When gaseous NiF(acac)⁺ (doublet, cation of: (acetylacetonato)fluoronickel) is calculated with ωB97M-V//ωB97X-D3(BJ) (remark: a ground state's spin is unsure; spin-contaminated), the electronic energy of the quartet relative to the doublet is 0.02 eV.
We ran harmonic transition-state theory on rev-vdW-DF2 on decomposition of adsorbed Ru(C2H5)Cl3 to adsorbed RuCl3 and adsorbed C2H5 on the Ru(0001) surface (remark: this method missed its lab check on barriers; further bonds break past the saddle) and found that its log10 k_fwd (s⁻¹) at 200 °C is 7.7, its log10 k_fwd (s⁻¹) at 300 °C is 8.7, its log10 k_fwd (s⁻¹) at 400 °C is 9.3 and its log10 of the reverse rate coefficient in s⁻¹ per surface site at 300 °C, for unit coverages of the reacting species is 9.4.
We ran r2SCAN-D4/SMD//B3LYP-D4 on aqueous-phase scission of the titanium–oxygen bond in Ti(OH)3-OTi(OH)3 (a molecular model for TiO2) by H3PO4 (pathway other than the lowest located, new ligand first coordinates at the metal center, 3 additional waters treated explicitly, 1 molar etchant) (remark: this method missed its lab check; the metal has fewer neighbors than in many solids, so may react far more easily than its film; the metal may hold too few waters; ωB97M-V's barriers on metals are below measured ones; forms with a further bridge, which can be much lower, were left out) and found that its ΔG‡ at 25 °C (maximum rise in G from the reactants or any prior minimum) is 48.6 kJ mol⁻¹.
We ran rev-vdW-DF2//r2SCAN+rVV10 on the reaction 1/2 Br2(g) → Br(surface) on initially unpassivated silver (100) surface with bromine adsorbed to an areal density of 6.0 atoms/nm² (surface area of 1.33 nm² per cell) (remark: r2SCAN+rVV10 missed its lab check) and found that its mean energy of reaction for building up this coverage from zero is -1.69 eV and its average ΔE of reaction over the coverage range from 3.0 per nm² to the present coverage is -1.64 eV.
We ran detailed balance with unit sticking on rev-vdW-DF2 on a SiH3N(CH3)2 surface species on C54-TiSi2(131) with Si and Ti in the outermost layer (axis lengths a < b < c) (remark: this method missed its lab check on binding energies; some starts fell apart, so it may be short-lived) and found that its log10 of the rate constant for desorption in s⁻¹ at 200 °C is -0.9, its log10 of the rate constant for desorption in s⁻¹ at 300 °C is 2.4 and its log10 of the rate constant for desorption in s⁻¹ at 400 °C is 4.7.
We ran RPBE on an ordered alloy with aluminum at a site fraction x = 1/6 on the gallium sublattice of GaN (P63mc) (hexagonal wurtzite, P31m-symmetric Ga5AlN6 cell with no net charge, stretched along [0001], free of lateral and shear stress) and found that its true tensile stress at 1% strain is 3.14 GPa, its true tensile stress at 2.5% strain is 7.81 GPa, its true tensile stress at 5% strain is 15.0 GPa, its true tensile stress at 7.5% strain is 21.2 GPa, its true tensile stress at 10% strain is 25.7 GPa and its true tensile stress at 12.5% strain is 27.5 GPa.
We ran r2SCAN-D4/SMD//B3LYP-D4 on Si-N bond breaking by H2O (H2SO4-assisted, aqueous, Si3N4 cluster model SiF3-NHSiH3) (3 extra explicit H2O, [preassociated etchant] = 1 M, associative mechanism) (remark: this method missed its lab check; the change with temperature is unreliable; rough, as its top isn't a saddle; ωB97M-V's Si-N barriers are far below those from measured etch rates) and found that its log10(k_Eyring/s⁻¹) per bond at 80 °C with 1 mol/L pre-associated etchant is 5.0 and its log10(k_Eyring/s⁻¹) per bond at 160 °C with 1 mol/L pre-associated etchant is 4.8.
We ran LAK on r2SCAN geometries on an O atom (bonded to 1 Ga and 2 Zn at 1.81 to 1.94 Å) (the lower in coupling of 2 such) in a-GaZnO (Ga:Zn = 1:2) (quenched sample no. 1, free of defects) (remark: such values missed their lab check; a learned potential made the glass; the sign means little, as η is near 1) and found that its ¹⁷O quadrupolar coupling constant C_Q is 4.00 MHz.
When the reaction SiHI2* → SiI2* + H* on Si-terminated tetragonal MoSi2(112) is calculated with r2SCAN+rVV10//rev-vdW-DF2 (remark: not checked against measurements; a pose with a barely broken bond is lower), the reaction energy with each species adsorbed separately is -0.36 eV.
When the etch step (*O)2SiF2 + PF5(g) → (*O)SiF3 + *OPF4 (PF5 breaking the Si-O back bond; once the site has reacted with 1 HF) on α-cristobalite SiO2(101) surface with 4.9 single silanols/nm² (simulation cell of 1.63 nm²) is calculated with r2SCAN+rVV10, the final-state length of the newly formed Si–F bond is 1.58 Å and the final-state length of the newly formed O–P bond is 1.61 Å.
When the aqueous binding of S2O3²⁻ to [Cu(H2O)6]²⁺ yielding [Cu(S2O3)(H2O)3] + 3 H2O (ligand, in any protonation state: thiosulfate) is calculated with ωB97M-V/SMD//B3LYP-D4 with no outer waters (remark: this method missed its lab check; the method's mean absolute error on like measurements is 8.1 log units), the log10 of the association constant at 25 °C is 17.5 and the standard Gibbs free energy change for the reaction at 25 °C is -100.0 kJ mol⁻¹.
We ran a mean-field microkinetic model on rev-vdW-DF2 (worse than guessing on published processes) on the TiAl thermal ALD recipe (pulse 1: Ti(N(CH3)2)4, pulse 2: AlCl3, pulse 3: H2, substrate: Al-terminated γ-TiAl(110)) (doses: 10 Pa for 2 s then 100 Pa for 10 s then 100 Pa for 10 s, with 5 s purges) (remark: this model missed its lab check; the model has no sink for the precursor's carbon, so any that stays limits growth; saturation is unsure, as dense layers rebuild the surface; no growth of TiAl, with solid TiC favoured; that may be false, as this functional puts deposition too far uphill; not yet steady) and found that its net Al deposition per ALD cycle at 200 °C is 0.00 atoms/nm² and its net Ti deposition per ALD cycle at 200 °C is 0.00 atoms/nm².
When Si-N bond breaking by H2O (NH3-assisted, aqueous, Si3N4 cluster model Si(NH2)2(OH)-NHSiH3) (microsolvated by 3 extra waters, 1 mol/L etchant, associative route) is calculated with ωB97M-V/C-PCM//B3LYP-D4 (remark: this method missed its lab check; ωB97M-V's Si-N barriers are far below those from measured etch rates), the ΔG‡ at 25 °C (maximum rise in G from the reactants or any prior minimum) is 69.3 kJ mol⁻¹ and the base-10 logarithm of the per-bond Eyring rate in s⁻¹ at 25 °C and an etchant concentration of 1 mol L⁻¹ is 0.7.
We ran r2SCAN-D4//ωB97X-D3(BJ) on the gas-phase dissociative electron attachment e⁻ + MnMe(CO)2 → Mn(CO)2⁻ + CH3 (remark: not checked against measurements; a ground state's spin is unsure) and found that its thermochemical reaction threshold ΔE(0 K) is 0.88 eV.
We ran HSE06-D3(BJ)//r2SCAN+rVV10 on a neutral Sn atom on Si's site in H-covered Si(001)-2×1, strained by −1.5% in its plane (2.29 nm² cell) (remark: its k-points omit Γ, so the gap may be too wide) and found that its calculated gap of the thin slab with its surface states (with Sn in the top atomic layer) is 1.71 eV, its highest occupied level of the slab (with Sn in the top atomic layer, relative to vacuum) is -5.22 eV, its lowest unoccupied level of the slab (with Sn in the top atomic layer, relative to vacuum) is -3.51 eV, its calculated gap of the thin slab with its surface states (with Sn in the second atomic layer) is 1.71 eV, its highest occupied level of the slab (with Sn in the second atomic layer, relative to vacuum) is -5.21 eV and its lowest unoccupied level of the slab (with Sn in the second atomic layer, relative to vacuum) is -3.50 eV.
We ran rev-vdW-DF2//r2SCAN+rVV10 on TiCl4 on bare hex-La2O3(0001) (adsorbed without dissociation, 0.83/nm²) (remark: not checked against measurements) and found that its electronic adsorption energy ΔE_ads, exothermic negative is -2.34 eV.
We ran r2SCAN + harmonic transition-state theory on a Ga dangling bond (backed by two As and one O) near the interface of Al2O3 on Ga-terminated GaAs(001) (0.8 Å into the GaAs from interface 1, the upper cation-terminated (001) face of GaAs against Al2O3, total charge +1, reaction: Ga-H + H on an anion → bare Ga + H2) (remark: one path at one site in one model; only H's modes are counted, with one too many at the saddle; no tunnelling; not checked against measurements) and found that its k_H/k_D for the forward reaction at 125 °C is 1.7 and its k_H/k_D for the forward reaction at 400 °C is 1.2.
When a Zn atom (bonded to 4 O; to 5 O without the defect; 2.74 Å from the defect) at an O vacancy holding one H (charge -1; as H on metal; the missing O was bonded to 3 Ga; nearest metals Ga at 1.3 Å, Ga at 2.0 Å, Ga at 2.4 Å, Ga at 3.0 Å and Ga at 3.5 Å) in a-GaZnO (Ga:Zn = 5:1) is calculated with r²SCAN (remark: such values missed their lab check; a learned potential made the glass; metals trap two of the electrons, and in HSE06 such forms are almost never as stable as charge +1), the QCC C_Q for Zn-67 is -24.7 MHz and the electric field gradient asymmetry parameter is 0.76.
When the reaction SiCl3N(CH3)2* → SiCl2N(CH3)2* + Cl* on Si-terminated MnP-type RhSi(011) (axes b < a < c) is calculated with rev-vdW-DF2 (remark: not checked against measurements), the reaction energy with each species adsorbed separately is -1.62 eV.
We ran LC-ωPBE-D3(BJ)/SMD//B3LYP-D4 on the aqueous cleavage of the Hf-O bond of Hf(OH)3-OAl(OH)2(H2O) (a cluster model of doped or mixed HfO2) by H3PO4 (3 additional explicit water molecules, 1 M etchant, pathway in which the metal first binds the incoming group) (remark: this method missed its lab check; the metal has fewer neighbors than in many solids, so may react far more easily than its film; the metal may hold too few waters; ωB97M-V's barriers on metals are below measured ones; forms with a further bridge, which can be much lower, were left out) and found that its ΔG‡ at 25 °C (maximum rise in G from the reactants or any prior minimum) is 61.7 kJ mol⁻¹ and its base-10 logarithm of the per-bond Eyring rate in s⁻¹ at 25 °C and an etchant concentration of 1 mol L⁻¹ is 2.0.
We ran HSE06 on the (Al_Hf–N_O) defect complex in monoclinic HfO2 (charge +1, spin 1/2, on the O site with 3 Hf at a mean 2.08 Å, about C1 symmetry, nucleus: Al with 4 O at 1.86 to 1.89 Å and 1 N at 1.88 Å, part of the defect, 1.88 Å from the atom with the most spin) (remark: this charge is never the stable one; the isotropic part lacks core polarization) and found that its smallest-magnitude principal component of A(²⁷Al) is -26.6 MHz, its intermediate-magnitude principal component of A(²⁷Al) is -29.9 MHz and its largest-magnitude principal value of the ²⁷Al hyperfine tensor is -30.4 MHz.
We ran HSE06 on r2SCAN geometries on an O atom (bonded to 2 In, 1 Ga and 1 Zn; 3.83 Å from the defect) at an O vacancy (charge +2; the missing O was bonded to 1 In, 1 Ga and 1 Zn; nearest metals In at 2.6 Å, Zn at 2.9 Å and Zn at 3.4 Å) in low-density amorphous InGaZnO4 (5.24 g/cm³) (remark: such values missed their lab check; a learned potential made the glass; includes a lasting rearrangement of the glass) and found that its ¹⁷O quadrupolar coupling constant C_Q is 5.73 MHz.
We ran r2SCAN+rVV10 on the reaction SiH2Cl2(g) → SiH2Cl* + Cl* (dissociative adsorption) at two neighbouring top atoms (bare Si and bare Si) on otherwise hydrogen-covered 4H-SiC(0001) (A = 0.98 nm² per surface cell) (remark: its electronic state is in doubt) and found that its TS distance between the two Si atoms that become bonded is 3.31 Å, its R(Cl-Si) in the transition-state geometry, new bond is 2.88 Å, its transition-state interatomic distance of the Si–Cl bond broken in the reaction is 2.08 Å and its lower-bound estimate of the transition structure's imaginary frequency is 187 1/cm.
We ran B2GP-PLYP-D3(BJ)//ωB97X-D3(BJ) on gaseous CHClBr (name: bromochloromethyl radical) (remark: not checked against measurements) and found that its ionization energy without geometry relaxation is 8.39 eV, its EA_v is 0.40 eV, its adiabatic electron affinity is 1.45 eV and its vertical detachment energy of the anion is 2.53 eV.